1. trigonal Nb$_{10}$Ge$_7$ (niobium germanide) (space group P-31m), (11-20) surface plane, 7.8 Å film: HSE12s (remark: doubtful: it includes the strain energy of another functional's geometry) surface energy 2.35 J/m2
2. B2 CoFe, substitutional Si on the Fe site, 1 in 16: GGA-PBEsol density of states within about 0.4 eV of the Fermi level 0.880 states/eV per atom, spin polarisation near the Fermi level -61.27 %, net spin moment of the cell 67.21 μB, largest spin moment on one atom 2.733 μB
3. orthorhombic GaBiO$_4$ (gallium bismuth oxide) (space group Cmmm): MACE-MPA-0 (machine-learned potential) shear modulus (Hill average) 66.39 GPa, Young's modulus (Hill average) 173.6 GPa, Poisson's ratio (Hill average) 0.307, longitudinal speed of sound in a polycrystal 5.594 km/s, transverse speed of sound in a polycrystal 2.950 km/s, elastic Debye temperature 423.9 K
4. Zr3Co2Zn (space group P4/mmm), neutral N interstitial, 24-atom cell, from the pure elements: AM05 (remark: doubtful: it includes the strain energy of another functional's geometry) defect formation energy -3.31 eV
5. cubic Cs$_2$NaTiCl$_6$ (cesium sodium titanium chloride) (space group Fm-3m), (110) surface plane, 7.3 Å film: r²SCAN (remark: doubtful: the reference from which the result counts may be unsound) surface energy 0.19 J/m2
6. Zr6CI12 (space group R-3), Cl substituting for I (3-fold site), 1 in 24: r2SCAN+SOC (remark: doubtful: it includes the strain energy of another functional's geometry) substitution energy -0.98 eV
7. HfNb2VN4 (space group P3m1), (11-20) surface, 4.4 Å film: vdW-DF3-opt1 work function 4.08 eV
8. rhombohedral PdTe (palladium telluride) (space group R-3m), substitutional Se on the Te site, 1 in 14: LDA density of states within about 0.4 eV of the Fermi level 0.514 states/eV per atom
9. ordered In0.25Ga0.25Al0.5P0.5Sb0.5(010) surface (space group Cm), 4.1 Å film: r²SCAN surface energy 0.42 J/m2
10. tetragonal intermetallic CaMgAg$_5$(100) (space group I-4m2), 10.6 Å film: r²SCAN (remark: doubtful) density of states within about 0.2 eV of the Fermi level 0.369 states/eV per atom
11. monoclinic In$_2$Ga$_2$S$_3$Se$_3$ (space group C2), neutral In on the Ga site, 30-atom cell, from the pure elements: LDA (remark: doubtful: it includes the strain energy of another functional's geometry) defect formation energy -0.18 eV
12. Fe3Ni5 (space group Cmmm): EAM (force field) volume 11.2 Å³/atom
13. Ti4TaNbP2 (space group Amm2): r²SCAN energy of formation -0.88 eV/atom
14. trigonal intermetallic Sc$_3$AgIn$_2$(10-10) (space group P-3m1), 4.3 Å film: r2SCAN+rVV10 work function 3.61 eV
15. tetragonal Hf$_2$TaNbC$_4$ (hafnium tantalum niobium carbide) (space group I4/mmm), neutral Hf vacancy, 32-atom cell: LAK density of states within about 0.4 eV of the Fermi level 0.237 states/eV per atom
16. tetragonal MgLa$_2$Ge$_2$ (magnesium lanthanum germanide) (space group P4/mbm), neutral Ge on the Mg site, 30-atom cell: r²SCAN density of states within about 0.4 eV of the Fermi level 0.351 states/eV per atom
17. monoclinic intermetallic CuRu$_5$Pt$_2$Zn$_2$ (space group C2): GGA-PBEsol energy of formation 0.10 eV/atom
18. tetragonal intermetallic NbAu$_4$(101) (space group I4/mmm), 8.6 Å film: r2SCAN+SOC (remark: doubtful: it includes the strain energy of another functional's geometry) surface energy 1.46 J/m2
19. Hf2V3Co (space group R-3m), neutral Hf-on-V antisite, 24-atom cell, from the pure elements: r2SCAN+rVV10+SOC defect formation energy 0.89 eV
20. tetragonal MgCoGe (magnesium cobalt germanide) (space group P4/nmm): GGA-PBEsol density of states within about 0.2 eV of the Fermi level 0.600 states/eV per atom
21. tetragonal ordered In$_{0.5}$Al$_{0.5}$Se(100) (space group I4/mcm), 4.1 Å film: GGA-PBEsol (remark: doubtful: the gap is so narrow that the bands may be crossed or inverted) computed band gap 0.02 eV
22. AgInSeTe (space group R3m), (11-20) surface, 4.4 Å film: BEEF-vdW electron affinity 4.18 eV
23. NiAu5 (space group C2/m): EAM (force field) (remark: doubtful: it relaxed to a cell whose proportions differ from the given one's by over 8%) shear modulus (Hill average) 31.94 GPa, Young's modulus (Hill average) 90.01 GPa, Poisson's ratio (Hill average) 0.409, longitudinal speed of sound in a polycrystal 3.400 km/s, transverse speed of sound in a polycrystal 1.334 km/s, elastic Debye temperature 178.3 K
24. Ca3Cu2O5 (space group Immm), neutral O interstitial, 50-atom cell: PBEsol+U density of states within about 0.4 eV of the Fermi level 0.205 states/eV per atom
25. monoclinic ordered Ge$_{0.25}$Si$_{0.75}$ (space group Pm), neutral Si vacancy (site 10 of 12), 32-atom cell, Ge-rich: r²SCAN (remark: doubtful: it includes the strain energy of another functional's geometry) defect formation energy 2.93 eV
26. tetragonal intermetallic Rh$_2$Pt$_3$(101) (space group I4/mmm), 8.1 Å film: AM05 density of states within about 0.2 eV of the Fermi level 1.948 states/eV per atom
27. hexagonal intermetallic VNiGa(10-10) (space group P6$_3$/mmc), 10.7 Å film: PET-OMAD-S (machine-learned potential) surface energy 2.20 J/m2
28. NiCu2Al (space group Cm), neutral Cu-on-Ni antisite, 36-atom cell, from the pure elements: r2SCAN+rVV10 defect formation energy 0.23 eV
29. changchengite (IrBiS): GGA-PBEsol energy of formation -0.32 eV/atom
30. Ca4AgCuN2 (space group Amm2), (010) surface, 7.0 Å film: PET-OMAD-S (machine-learned potential) surface energy 0.96 J/m2
31. Y2CoZn (space group Fm-3m), (110) surface, 4.8 Å film: r²SCAN density of states within about 0.2 eV of the Fermi level 0.911 states/eV per atom
32. cubic ordered Rb$_{0.75}$K$_{0.25}$H (space group Pm-3m), neutral K vacancy, 32-atom cell: r2SCAN+D3(BJ)-ATM (remark: doubtful) net spin moment of the cell 1 μB